Rb2Na4O3 [P-3m1, no. 164] | r2SCAN+rVV10 | G-modulus: 14 GPa | tensile modulus: 35 GPa
Rh4Pd2Hg7Pb5 [Cm, no. 8] | r2SCAN+rVV10 | G-modulus: 31 GPa | tensile modulus: 83 GPa
TaRe [Pm-3m, no. 221] | PBE | G-modulus: 146.5 GPa | tensile modulus: 375 GPa
MoFeB [Pnma, no. 62], without spin polarization | PBE | G-modulus: 141 GPa | tensile modulus: 368 GPa
LaIr3 [R-3m, no. 166] | r2SCAN | G-modulus: 45 GPa | tensile modulus: 126 GPa
Re2TcRh2 [R3m] | r2SCAN | G-modulus: 168 GPa | tensile modulus: 432 GPa
PbPd3O4 [Pm-3n] | PBE | G-modulus: 52 GPa | tensile modulus: 140 GPa
ScZnGa [P6_3/mmc, no. 194] | r2SCAN | G-modulus: 68.1 GPa | tensile modulus: 163 GPa